{"formula": "beta-Si3N4", "case": "defect pair of Al at the Si position and the N vacancy (Al_Si–V_N), most stable geometry for each charge state", "xc": "DD-r2SCAN", "remark": "not checked against measurements", "(0/+2) CTL above the VBM [eV]": 1.45, "pressure coefficient of ε(+2/0) − EV [meV/GPa]": -30, "∂(E_CBM − ε(+2/0))/∂P [meV/GPa]": 44}
{"formula": "anatase TiO2", "sg": "I41/amd", "case": "vanadium (V, which isn't a vacancy) on Ti's site, in its lowest form at each charge", "xc": "r²SCAN", "remark": "not checked against measurements", "(0/+1) CTL above the VBM [eV]": 1.84, "pressure coefficient of ε(+1/0) − EV [meV/GPa]": 4, "∂(E_CBM − ε(+1/0))/∂P [meV/GPa]": -8}
{"formula": "oxygen interstitial embedded in the layer of an unsupported 2H-MoSe2 monolayer", "xc": "HSE", "remark": "the defect holds the carrier little better than the perfect sheet does; such values missed their lab check", "(−1/0) CTL above the VBM [eV]": 2.13, "(−1/0) CTL below the CBM [eV]": -0.16, "Fermi-level position of the 0/-1 charge-state transition, with the vacuum level as zero [eV]": -3.59}
{"formula": "α-quartz SiO2", "case": "defect pair of As at the Si position and F at the O position (As_Si–F_O), most stable geometry for each charge state", "xc": "DD-r2SCAN", "remark": "the pair may not be bound; not checked against measurements", "(0/+2) CTL above the VBM [eV]": 3.50, "pressure coefficient of ε(+2/0) − EV [meV/GPa]": 136, "∂(E_CBM − ε(+2/0))/∂P [meV/GPa]": -7}
{"formula": "zinc-blende GaP", "case": "Ga vacancy (V_Ga), most stable geometry for each charge state", "xc": "DD-r2SCAN", "remark": "not checked against measurements", "(−2/−1) CTL above the VBM [eV]": 0.88, "pressure coefficient of ε(-1/-2) − EV [meV/GPa]": -11, "∂(E_CBM − ε(-1/-2))/∂P [meV/GPa]": -6}
{"formula": "C", "sg": "Fd-3m", "case": "N on C's site next to Si on C's site, in its lowest form at each charge", "xc": "r²SCAN", "(0/+1) CTL above the VBM [eV]": 2.75, "pressure coefficient of ε(+1/0) − EV [meV/GPa]": 11, "∂(E_CBM − ε(+1/0))/∂P [meV/GPa]": -6}
{"formula": "sinoite (Si2ON2)", "case": "interstitial Ti (Ti_i)", "xc": "r2SCAN with HSE06 band edges", "remark": "a lower state may be missing; less sure for a partly filled d or f shell; a charge may not be stable; an unsure finite-size correction; the carriers may be the host's own; the host's gap may be too narrow; the guest may have taken a host atom's site", "(−3/−2) CTL above the VBM [eV]": 6.47, "(−3/−2) CTL below the CBM [eV]": 0.14}
{"formula": "Al7BN8", "sg": "Cm, no. 8", "case": "La at the B position (La_B), atomically ordered alloy", "xc": "DD-RSH-CAM", "remark": "less sure for a partly filled d or f shell", "(+1/+2) CTL above the VBM [eV]": 0.37, "(+1/+2) CTL below the CBM [eV]": 5.54}
{"formula": "gamma-InSe", "case": "Ge at the Se position (Ge_Se), at the 3a Wyckoff position with 3 In nearest neighbours, average distance 2.65 Å", "xc": "G0W0 from r2SCAN + r2SCAN+rVV10 relaxation energies", "remark": "a charge may not be stable; not converged with the cell's size; not checked against measurements", "(−2/−1) CTL above the VBM [eV]": 1.29}
{"formula": "tetragonal BaTiO3", "sg": "P4mm, no. 99", "case": "Na at the Ti position (Na_Ti)", "xc": "r2SCAN with HSE06 band edges + a polaron self-interaction correction", "remark": "the perfect host is probably unstable at 0 K; the host's gap is unsure; the carriers probably lie mostly on the host's atoms", "(−3/−2) CTL above the VBM [eV]": 0.42, "(−3/−2) CTL below the CBM [eV]": 2.88}
{"formula": "wurtzite AlN", "sg": "P63mc", "case": "B on Al's site next to interstitial H, in its lowest form at each charge", "xc": "HSE", "remark": "not checked against measurements", "(−1/+1) CTL above the VBM [eV]": 3.93, "pressure coefficient of ε(+1/-1) − EV [meV/GPa]": 4, "∂(E_CBM − ε(+1/-1))/∂P [meV/GPa]": 39}
{"formula": "single Rh atom inserted into an amorphous SiN:H network with 20 at.% H", "case": "lowest-energy site per supercell, averaged over supercells", "xc": "r²SCAN", "remark": "not checked against measurements; the glass is a bond-switching model; the guest binds to a flaw of the glass in some cells", "(+1/+2) CTL above the VBM [eV]": 0.13}
{"formula": "freestanding 1T-HfSe2 monolayer with one Sb adatom", "xc": "rev-vdW-DF2", "remark": "such values missed their lab check", "(+1/+2) CTL above the VBM [eV]": -0.32, "(+1/+2) CTL below the CBM [eV]": 0.89, "Fermi-level position of the +2/+1 charge-state transition, with the vacuum level as zero [eV]": -6.01}
{"formula": "zinc-blende SiGe", "case": "defect pair of the Ge vacancy and interstitial F (V_Ge–F_i), ordered alloy, total magnetic moment 2 μB for q = -1 and 1 μB for q = -2", "xc": "DD-r2SCAN", "remark": "the spin is unsure", "(−2/−1) CTL above the VBM [eV]": 1.00, "(−2/−1) CTL below the CBM [eV]": 0.09}
{"formula": "monoclinic Ga2O3", "case": "interstitial Ta (Ta_i)", "xc": "HSE", "remark": "a lower state may be missing; spin-orbit coupling matters here, and is left out; less sure for a partly filled d or f shell; an unsure finite-size correction; the host's gap may be too narrow; this method missed its lab check", "(+3/+5) CTL above the VBM [eV]": 2.94, "(+3/+5) CTL below the CBM [eV]": 1.29}
{"formula": "cristobalite-like GeSe2", "sg": "I-42d, no. 122", "case": "Mo at the Ge position (Mo_Ge)", "xc": "r2SCAN+rVV10 with HSE06 band edges", "remark": "less sure for a partly filled d or f shell", "(0/+1) CTL above the VBM [eV]": 0.91, "(0/+1) CTL below the CBM [eV]": 1.47}
{"formula": "4H-SiC", "sg": "P6_3mc, no. 186", "case": "defect pair of F at the C position and P at the C position (F_C–P_C), most stable geometry for each charge state", "xc": "HSE", "remark": "not checked against measurements", "(+1/+2) CTL above the VBM [eV]": 2.41, "pressure coefficient of ε(+2/+1) − EV [meV/GPa]": 10, "∂(E_CBM − ε(+2/+1))/∂P [meV/GPa]": -8}
{"formula": "B1 MgO", "case": "As at the Mg position (As_Mg)", "xc": "HSE", "remark": "the host's gap may be too narrow", "(+1/+3) CTL above the VBM [eV]": 2.56, "(+1/+3) CTL below the CBM [eV]": 3.98, "(0/+1) CTL above the VBM [eV]": 5.33, "(0/+1) CTL below the CBM [eV]": 1.21}
{"formula": "fluorite CaF2", "case": "Si at the F position (Si_F)", "xc": "G0W0 from r2SCAN + r2SCAN relaxation energies", "remark": "a charge may not be stable; the host's gap may be too narrow; not converged with the cell's size; not checked against measurements", "(0/+1) CTL above the VBM [eV]": 8.32}
{"formula": "2H-MoS2", "case": "Er at the Mo position (Er_Mo)", "xc": "G0W0 from r2SCAN + r2SCAN+rVV10 relaxation energies", "remark": "a charge may not be stable; an unsure finite-size correction; a doubtful quasiparticle; not converged with the cell's size; not checked against measurements; 4f levels left out", "(−3/−2) CTL above the VBM [eV]": 1.48}
{"formula": "hafnium oxide (HfO2)", "sg": "Pca2_1, no. 29", "case": "Se at the O position (Se_O), 4a site, nearest neighbours 3 Hf + 1 O, d_avg = 2.21 Å", "xc": "G0W0 from r2SCAN + r2SCAN relaxation energies", "remark": "the host's gap may be too narrow; the carriers probably lie mostly on the host's atoms; not converged with the cell's size; not checked against measurements", "(0/+2) CTL above the VBM [eV]": 2.14}
{"formula": "diamond cubic Si", "sg": "Fd-3m, no. 227", "case": "interstitial Zn (Zn_i), total magnetization (μB): 0 for q = +2, 1 for q = +1", "xc": "HSE", "(+1/+2) CTL above the VBM [eV]": 0.32, "(+1/+2) CTL below the CBM [eV]": 0.82}
{"formula": "zinc-blende ZnSe", "sg": "F-43m, no. 216", "case": "Ga at the Zn position (Ga_Zn)", "xc": "HSE06 + a hydrogenic model with r2SCAN's band mass", "remark": "the host's gap may be too narrow; this method missed its lab check", "(0/+1) CTL above the VBM [eV]": 2.40, "(0/+1) CTL below the CBM [eV]": 0.02, "observed": "ZnSe (F-43m): defect level below the conduction band 0.028 eV (for Ga, donor, optical), defect level below the conduction band 27.2 meV (for Ga, donor)"}
{"formula": "zinc-blende AlAs", "case": "interstitial Fe (Fe_i)", "xc": "r2SCAN with HSE06 band edges", "remark": "a lower state may be missing; less sure for a partly filled d or f shell", "(+1/+2) CTL above the VBM [eV]": 0.37, "(+1/+2) CTL below the CBM [eV]": 1.72, "(0/+1) CTL above the VBM [eV]": 1.33, "(0/+1) CTL below the CBM [eV]": 0.76}
{"formula": "wurtzite CdS", "sg": "P6_3mc, no. 186", "case": "interstitial N (N_i)", "xc": "r2SCAN+rVV10 with HSE06 band edges", "remark": "a lower state may be missing", "(0/+1) CTL above the VBM [eV]": 1.36, "(0/+1) CTL below the CBM [eV]": 0.87, "(−1/0) CTL above the VBM [eV]": 2.03, "(−1/0) CTL below the CBM [eV]": 0.19}
{"formula": "θ-Al2O3", "case": "defect pair of F at the O position and the Al vacancy (F_O–V_Al), most stable geometry for each charge state", "xc": "HSE", "remark": "not checked against measurements", "(−2/−1) CTL above the VBM [eV]": 1.81, "pressure coefficient of ε(-1/-2) − EV [meV/GPa]": 6, "∂(E_CBM − ε(-1/-2))/∂P [meV/GPa]": 39}
{"formula": "added Zn atom in a-Si3N4", "case": "lowest-energy site per supercell, averaged over supercells", "xc": "PBEsol on r2SCAN geometries", "remark": "not checked against measurements; a learned potential made the glass; the guest binds to a flaw of the glass in some cells; a charge between them is left out, as it didn't stay on the guest", "(0/+2) CTL above the VBM [eV]": 1.15}
{"formula": "O_i in amorphous InGaZnO4", "case": "at a site where it rests at charge 0 as a peroxide ion, with O bonded to Ga at 1.86 Å, and O bonded to Zn at 2.01 Å, In at 2.15 Å", "xc": "HSE", "remark": "a learned potential made the glass; not checked against measurements, and a related check on crystals missed; one site in one model", "(−2/0) CTL above the VBM [eV]": 1.63}
{"formula": "h-BN", "case": "W at the B position (W_B)", "xc": "G0W0 from r2SCAN + r2SCAN+rVV10 relaxation energies", "remark": "spin-orbit coupling matters here, and is left out; less sure for a partly filled d or f shell; a charge may not be stable; the host's gap may be too narrow; not converged with the cell's size; not checked against measurements", "(−2/−1) CTL above the VBM [eV]": 5.82}
{"formula": "diamond-cubic Ge", "case": "defect pair of substitutional N and a vacancy (N_Ge–V_Ge), total magnetization (μB): 1 for q = 0, 0 for q = -1", "xc": "HISS", "remark": "the spin is unsure; this method missed its lab check", "(−1/0) CTL above the VBM [eV]": 0.39, "(−1/0) CTL below the CBM [eV]": 0.67}
{"formula": "a vacancy of Hf beside a vacancy of S in free-standing monolayer 1T-HfS2", "xc": "dielectric-dependent range-separated hybrid r2SCAN", "remark": "such values missed their lab check", "(0/+2) CTL above the VBM [eV]": 0.93, "(0/+2) CTL below the CBM [eV]": 2.13, "Fermi-level position of the +2/0 charge-state transition, with the vacuum level as zero [eV]": -6.57, "(−2/0) CTL above the VBM [eV]": 1.99, "(−2/0) CTL below the CBM [eV]": 1.06, "Fermi-level position of the 0/-2 charge-state transition, with the vacuum level as zero [eV]": -5.50}
{"formula": "monoclinic ZrO2", "sg": "P2_1/c, no. 14", "case": "Rh at the Zr position (Rh_Zr)", "xc": "DD-RSH-CAM", "remark": "less sure for a partly filled d or f shell", "(−3/−2) CTL above the VBM [eV]": 4.98, "(−3/−2) CTL below the CBM [eV]": 1.31}